Simulation summary

We ran r²SCAN on Zr2TiN4 in I-42d and found that its net magnetic moment is 0.00 μB/atom.